Simulation summary

Calculations on Mg₅In₂ intermetallic in C2/m, no. 12 with PBE yield a DOS near EF (about ±0.4 eV) of 0.356 states/eV per atom. Calculations on FeCoB in Ima2 with MACE-MPA-0 (machine-learned potential) yield an incompressibility of 239 GPa. Calculations on Mg₇Se₂Te₅ in R3m, no. 160 with PET-OMat-S (machine-learned potential) yield a lowest zone-center optical phonon frequency (negative if imaginary) of 19.88 cm⁻¹. Calculations on a sheet of Ti2Sn2ReSe10 with LDA yield a calculated VBM–CBM gap of 0.00 eV. With MACE-MPA-0 (machine-learned potential), we obtain for CoPt₂Si₆ (cobalt platinum silicide) in P-3m1, no. 164 (remark: without LO-TO splitting) a highest Γ-point phonon frequency of 355 cm⁻¹. Experiment gives unstrained AlN (2H, P63mc) a band gap of 6.2 eV (direct). Calculations on wurtzite AlN in P6₃mc, no. 186 (+1.12% shear strain between [1-100] and [0001]) with GW (G₀W₀@PBE) yield a calculated VBM–CBM gap of 5.64 eV. Calculations on K6TaNbSe8 in R3 with PET-MAD-S 1.6 (machine-learned potential) yield an E_form of -1.35 eV/atom. With GW (G₀W₀@PBEsol), we obtain for HfSiC₂ in P6₃mc, no. 186 a calculated VBM–CBM gap of 1.46 eV. With r²SCAN, we obtain for Al₂AsN in P4/mmm, no. 123 a DOS near EF (about ±0.2 eV) of 0.118 states/eV per atom. With PBEsol, we obtain for PtNiGeSi in Pm, no. 6 (+1% biaxial strain in the (100) plane) a DOS near EF (about ±0.2 eV) of 0.282 states/eV per atom, a strain energy of 2.091 meV atom⁻¹ and an average in-plane stress (σxx + σyy)/2 (tensile > 0) of 2.358 GPa. Calculations on Sc₂GaAl₃N₆ (scandium gallium aluminum nitride) in Cm, no. 8 with MACE-MPA-0 (machine-learned potential) yield an E_form of -1.32 eV/atom. Calculations on ordered Ge₀.₇Si₀.₃ in R3m, no. 160 (at 1 GPa) with MACE-MPA-0 (machine-learned potential) yield a V/N of 22.1 Å3/atom.